{"compound": "gas-phase reaction Ru(C2H5)Cp(CO) + Si(OH)2(OSiH3)2 → RuH(OSi(OH)(OSiH3)2)(C2H5)Cp(CO)", "system": "second reactant: a molecular model of a geminal silanol; surface modeled: silica", "method": "ωB97X-D3(BJ)", "remark": "a species has a lower, rearranged form", "reaction entropy at 298 K and 1 bar [J/(mol K)]": -209.4, "zero-point contribution to the reaction enthalpy [kJ/mol]": 5.8}
{"compound": "clean InP(110)", "system": "Hf atom (in Cl3Hf; bonded to 3 Cl, and to P of the surface) of the adsorbed product of the step HfCl4 → HfCl3* + Cl*, at a coverage of 0.68/nm²", "method": "r2SCAN on r2SCAN+rVV10 geometries", "remark": "the product may have lower forms; less sure, as electrons probably drifted into a level that the hole pulls down", "Bader charge of Hf (with the core hole, counting its charge) [e]": 2.00, "adsorbate's gain of Bader electrons with the core hole (which overstates the charge transfer)": 0.69}
{"compound": "the gas-phase dissociation GaH3(thf) → GaH3 + THF", "system": "thf: tetrahydrofuran", "method": "CCSD(T)//ωB97X-D3(BJ)", "remark": "not checked against measurements", "bond dissociation energy at 0 K [eV]": 0.77}
{"compound": "In", "space_group": "I4/mmm", "method": "HSE06 hybrid DFT", "remark": "not checked against measurements", "product ρλ of resistivity and mean free path (constant mean free path, along a) [×10⁻¹⁶ Ω m²]": 7.45, "product ρλ of resistivity and mean free path (constant mean free path, along c) [×10⁻¹⁶ Ω m²]": 7.12, "product ρλ of resistivity and mean free path (constant mean free path, averaged over directions) [×10⁻¹⁶ Ω m²]": 7.34}
{"compound": "isolated neutral Fe–Re atom pair", "system": "ΔE = E_pair − ΣE_atom, lowest electronic state identified", "method": "scalar-relativistic LDA", "remark": "not checked against measurements; lacks spin-orbit coupling, which matters here", "interaction energy (1.6 Å apart) [eV]": -1.243, "interaction energy (1.8 Å apart) [eV]": -3.705, "interaction energy (2 Å apart) [eV]": -3.597}
{"compound": "bare GaN(10-10)", "system": "N atom (in C2H6N; bonded to 2 C, and to Ga of the surface) of the adsorbed product of the step SiMe3(NMe2) → SiMe3* + NMe2*, coverage 1.01 per nm²", "method": "r2SCAN ΔSCF on r2SCAN+rVV10 geometries", "remark": "its lab check passed, but had no case like this; the product may have lower forms", "core-level N 1s binding energy (from the vacuum level of the adsorbate-free surface, calibrated to one measured line) [eV]": 402.27, "core-level N 1s binding-energy shift (relative to the substrate's own line) [eV]": 0.48, "initial-state part of the N 1s shift (relative to the substrate's own line) [eV]": -0.66, "final-state (screening) part of the N 1s shift (relative to the substrate's own line) [eV]": 1.14}
{"compound": "gas-phase reaction e + WHCl4 → WCl4 + H⁺ + 2e", "method": "ωB97M-V//ωB97X-D3(BJ)", "remark": "not checked against measurements", "thermochemical threshold energy at 0 K [eV]": 15.28}
{"compound": "aqueous cleavage of the Si-O bond of Si(CH3)2(CH2OC(O)(C(CH3)(=CH2)))-OCH3 by acid hydrolysis with H3O⁺", "system": "1 M etchant, 3 more waters treated explicitly, associative channel", "method": "ωB97M-V/SMD//B3LYP-D4", "remark": "this method missed its lab check", "gas-phase electronic part of the Gibbs energy barrier at 25 °C [kJ/mol]": -67.8, "continuum solvation part of the Gibbs energy barrier at 25 °C [kJ/mol]": 49.8, "zero-point part of the Gibbs energy barrier at 25 °C [kJ/mol]": 11.0, "thermal enthalpy part of the Gibbs energy barrier at 25 °C [kJ/mol]": -5.3, "entropic (-TΔS) part of the Gibbs energy barrier at 25 °C [kJ/mol]": 67.9}
{"compound": "decomposition of HCOOH* to COOH* + H* on the (110) surface of molybdenum precovered with ethylbenzene at 1.7 molecules per square nanometer", "system": "1.75 nm² cell, PhEt: ethylbenzene", "method": "optB88-vdW//rev-vdW-DF2", "remark": "the same calculation in rev-vdW-DF2 missed its lab check on clean surfaces' barriers; the barrier may be too high, as the path starts above the reactants' lowest state; the search may have missed a lower arrangement of the layer; any barrier to entering the layer is left out", "energy of the transition state relative to the gas-phase reactant [eV]": -1.23}
{"compound": "Al4Ca", "space_group": "I4/mmm, No. 139", "experiment": "a = 4.353, c = 11.07 Å (D1_3)", "method": "r2SCAN meta-GGA", "lattice constant a [Å]": 4.3331, "lattice constant c [Å]": 11.1918}
{"compound": "Ti segregated at the Σ5 (210)[001] symmetric tilt grain boundary in fcc Ir", "system": "one solute per 0.83 nm² of boundary area", "method": "RPBE", "remark": "the same calculation in r2SCAN missed its lab check", "segregation energy from a substitutional site in bulk Ir (negative if bound) (most stable site) [eV]": -0.11}
{"compound": "clean TiN(100) vs. amorphous Si3N4 (4.3 NH2/nm², 4.3 NH/nm²)", "system": "initial uptake of tricarbonyl(1,3-cyclohexadiene)ruthenium after the inhibitor acetylacetone (enol) (100 Pa; a full layer wherever it stays), P_prec = 10 Pa", "method": "transition-state theory on optB88-vdW//r2SCAN+rVV10 (no better than guessing on published processes)", "remark": "r2SCAN+rVV10 missed its lab check on sticking probabilities; first steps on ideal surfaces, not a film's selectivity; one patch of a glass that a learned potential made; the slab has a lower form; this approach missed its lab check on selectivity; uptake on TiN(100) may be too low", "log10 of the uptake rate on TiN(100) over that on Si3N4 (150 °C)": -27.7, "log10 of the uptake rate on TiN(100) over that on Si3N4 (250 °C)": -22.9, "log10 of the uptake rate on TiN(100) over that on Si3N4 (350 °C)": -19.7}
{"compound": "the reaction Ta(CH3)3Cl* → Ta(CH3)3* + Cl* on N-terminated ε-TaN(10-11)", "method": "optB88-vdW//rev-vdW-DF2", "remark": "this method puts whole depositions too far uphill", "reaction energy (each species adsorbed separately) [eV]": -0.52}
{"compound": "free-standing wurtzite (P6_3mc) ZnO(10-10) slab with 6 cation layers", "system": "2×1 cell, with 1 × (O replaced by 2 Cl) on each face per 34 Å² cell", "method": "r2SCAN on r2SCAN+rVV10 geometries", "remark": "not checked against measurements", "surface energy (mean of both faces, relative to the crystal and free HCl and H2O at 0 K) [J/m2]": 0.05, "energy relative to the bulk wurtzite (P63mc) phase and free HCl and H2O at 0 K [meV per cation]": 9.3, "energy change from the bare film (per O replaced by 2 Cl, taking up HCl and giving off H2O, negative if favorable) [eV]": -2.231, "magnitude of the difference between its faces' vacuum levels [eV]": 0.01}
{"compound": "aqueous [Al(HCO3)(OH)(H2O)4]⁺ ion", "system": "octahedral, singlet, ligand bound by 1 O, protonated at O; ligand, in any protonation state: carbonate", "method": "B3LYP-D4/C-PCM with no outer waters", "O-H bond length of the most positive H [Å]": 0.972, "zero-point energy [kJ/mol]": 377.2, "coordination number of Al": 6}
{"compound": "the aqueous cleavage of the Si-O bond of Si(CH3)(OH)2-OSiH3 (a cluster model of a low-k organosilicate) by HF with acetic acid", "system": "3 further explicit waters, etchant at 1 mol/L, its parts already together, associative path", "method": "ωB97M-V/SMD//B3LYP-D4", "remark": "this method missed its lab check", "electronic energy of the product complex relative to the separated reactants [kJ/mol]": -57.4}
{"compound": "the aqueous cleavage of the Ga-O bond of Ga(OH)2(H2O)-OGa(OH)2(H2O) (a cluster model of Ga2O3) by water (helped by NH3)", "system": "3 further explicit waters, etchant at 1 mol/L, hydrolysis", "method": "r2SCAN-D4/SMD//B3LYP-D4", "remark": "this method missed its lab check; includes the metal's uptake of water; the metal may hold too few waters; forms with a further bridge, which can be much lower, were left out", "Gibbs energy of the reactant complex relative to the separated reactants (25 °C) [kJ/mol]": -35.6, "Gibbs energy of the transition state relative to the separated reactants (Ga-O breaks, 25 °C) [kJ/mol]": -9.2, "Gibbs energy of the product complex relative to the separated reactants (25 °C) [kJ/mol]": -28.6}
{"compound": "non-crystalline Al2SiO5", "system": "one Ar atom", "method": "r2SCAN on r2SCAN+rVV10 geometries", "remark": "not checked against measurements; a learned potential made the glass; in some cells counted from a lower form of the glass", "barrier to diffusion (highest point of the easiest path through the glass, relative to the lowest site, median over 5 cells) [eV]": 3.16}
{"compound": "second intermediate in the aqueous cleavage of the Si-Si bond of SiF2-Si on an edge of a ten-atom cage cut from silicon and capped with H, as on a (100) face (a cluster model of silicon) by water", "system": "3 further explicit waters, in pure water, associative path; at this point: with the bond broken and a new group on the center", "method": "ωB97M-V/SMD//B3LYP-D4", "intrinsic atomic orbital charge on the central Si [e]": 1.65, "intrinsic atomic orbital charge on the leaving Si [e]": -0.37, "Si-O Wiberg bond order (new bond)": 0.78}
{"compound": "W(110) with a terrace F coverage of 8.0 nm⁻²", "system": "etch step *WOF3 + *F → WOF4(g) (the W is an adatom, and takes F from the terrace), 1.13 nm² slab cell", "method": "RPBE//r2SCAN+rVV10", "remark": "not checked against measurements", "reaction energy (to the separated products) [eV]": 1.34, "reaction energy (to the adsorbed products, before desorption) [eV]": 0.85, "desorption energy of the gaseous product [eV]": 0.49}
{"compound": "perovskite cell of 8 SrTiO3 units with co-substitution of 1 Ti by Sc and 1 O by F", "system": "lowest in energy of the arrangements tried, relaxed to σij = 0, Cm space group", "method": "r2SCAN+rVV10", "remark": "not checked against measurements", "largest displacement of O from its ideal site [Å]": 0.36, "largest displacement of F from its ideal site [Å]": 0.36}
{"compound": "clean Cu(111)", "system": "Cl atom (bonded to Sb) of intact adsorbed SbCl3, at a coverage of 1.14/nm²", "method": "r2SCAN+rVV10", "remark": "at best metastable, as a reacted form is lower", "bond length Cl-Sb [Å]": 2.40, "height above the adsorbate-free surface's top heavy atom [Å]": 4.8}
{"compound": "CsCl-type RhBe", "method": "r2SCAN meta-GGA", "remark": "not checked against measurements", "electron-phonon coupling constant λ": 0.364, "transport electron-phonon coupling constant λ_tr": 0.475, "logarithmic average phonon energy ω_log [meV]": 22.3}
{"compound": "a proton bound to O at the 180° domain wall on (010) in polar orthorhombic (Pca21) Hf0.5Zr0.5O2", "system": "with the tetragonal pattern kept and the polar layers in register, cations ordered in planes that alternate along c, charge +1, defect at (0.25, 0.25, 0.25) of the non-polar parent's cell, 4-fold O site, one defect per 53 Å² of wall, wall moving with oxygen staying in its cation tetrahedron", "method": "r2SCAN on r2SCAN+rVV10 geometries", "remark": "not checked against measurements", "barrier for the same area of wall without the defect [eV]": 0.158}